Calculated properties

[HSE06 hybrid DFT] interstitial Si near the interface of Si4O5N2 on Si(001), 1.6 Å into the Si from interface 1, bonded to 5 Si at charge +2, bonded to 4 Si at charge -1 (remark: one site in one model; the defect moves or rebonds away from this site; this method missed its lab check): transition level above valence band of Si (+1/0) = 0.35 eV, transition level below conduction band of Si (+1/0) = 0.78 eV, transition level above valence band of amorphous Si4O5N2 (+1/0) = 2.85 eV, transition level below conduction band of amorphous Si4O5N2 (+1/0) = 3.15 eV